Calculated properties

According to r2SCAN+rVV10 with HSE06 band edges, S at the Te position ($\mathrm{S_{Te}}$) in ordered Mg$_{0.75}$Cd$_{0.25}$Te (No. 215) (atomically ordered alloy, growth limit most favourable to defect formation, sulfur and tellurium chemical potentials of -1.43 and -0.09 eV, respectively, measured from the elements) (remark: not checked against measurements) has a formation energy (charge 0, Fermi level at VBM) of 0.56 eV, a formation energy (charge -1, Fermi level at VBM) of 3.96 eV, a formation energy (charge -2, Fermi level at VBM) of 6.87 eV and a defect formation energy at mid-gap of 0.56 eV.
At the r2SCAN+rVV10 with HSE06 band edges level, Cd at the Hf position ($\mathrm{Cd_{Hf}}$) in 1T-HfS$_{2}$ (No. 164) (at the chemical-potential limit giving the lowest formation energy, Δμ(Cd) = -1.42 eV, Δμ(Hf) = -5.1 eV (elemental references)) (remark: not checked against measurements) shows a formation energy (charge 0, Fermi level at VBM) of 2.86 eV and a formation energy (charge -2, Fermi level at VBM) of 3.55 eV.
At the r2SCAN+rVV10 with HSE06 band edges level, Pt at the Mo position ($\mathrm{Pt_{Mo}}$) in 3R-MoS$_{2}$ (at the chemical-potential limit giving the lowest formation energy, Δμ(Pt) = -1.33 eV, Δμ(Mo) = -2.97 eV (elemental references)) (remark: not checked against measurements) shows a formation energy (charge +1, Fermi level at VBM) of 3.21 eV, a formation energy (charge 0, Fermi level at VBM) of 3.38 eV, a formation energy (charge -1, Fermi level at VBM) of 4.05 eV, a formation energy (charge -2, Fermi level at VBM) of 5.32 eV, a formation energy (charge -3, Fermi level at VBM) of 7.09 eV and a defect formation energy at mid-gap of 3.34 eV.
At the DFT-HSE06 level, Pt at the Li position ($\mathrm{Pt_{Li}}$) in ferroelectric LiTaO$_{3}$ (No. 161) (Δμ$_{i}$ = 0 for all elements, relative to the elemental phases) (remark: a hybrid suits this metal reservoir poorly; not checked against measurements) shows a formation energy (charge -1, Fermi level at VBM) of 9.90 eV.
At the r2SCAN+rVV10 with HSE06 band edges level, Bi at the Cd position ($\mathrm{Bi_{Cd}}$) in wurtzite CdSe (at the chemical-potential limit giving the lowest formation energy, Δμ(Bi) = 0 eV, Δμ(Cd) = -0.72 eV (elemental references)) (remark: not converged with the cell's size; not checked against measurements) shows a formation energy (charge +2, Fermi level at VBM) of -0.14 eV.
According to r2SCAN with HSE06 band edges + a hydrogenic model with r2SCAN's band mass, Be at the Ga position ($\mathrm{Be_{Ga}}$) in ordered Ga$_{0.75}$Al$_{0.25}$P (No. 215) (atomically ordered alloy, growth limit most favourable to defect formation, beryllium and gallium chemical potentials of -0.23 and -0.56 eV, respectively, measured from the elements) (remark: not checked against measurements) has a formation energy (charge 0, Fermi level at VBM) of 1.05 eV.
According to r2SCAN with HSE06 band edges, the H interstitial ($\mathrm{H_{i}}$) in antiferroelectric PbZrO$_{3}$ (at the chemical-potential limit giving the lowest formation energy, Δμ(H) = -0.71 eV (elemental reference)) (remark: a lower state may be missing; not checked against measurements) has a formation energy (charge +1, Fermi level at VBM) of -1.21 eV, a formation energy (charge -1, Fermi level at VBM) of 4.66 eV and a defect formation energy at mid-gap of 0.72 eV.
According to r2SCAN+rVV10 with HSE06 band edges, Er at the Al position ($\mathrm{Er_{Al}}$) in cubic AlSb (at the chemical-potential limit giving the lowest formation energy, Δμ(Er) = -2.17 eV, Δμ(Al) = 0 eV (elemental references)) (remark: the guest's 4f shell is frozen; not checked against measurements) has a formation energy (charge +2, Fermi level at VBM) of 2.35 eV, a formation energy (charge 0, Fermi level at VBM) of 2.00 eV, a formation energy (charge -1, Fermi level at VBM) of 4.12 eV, a formation energy (charge -2, Fermi level at VBM) of 6.22 eV and a defect formation energy at mid-gap of 2.00 eV.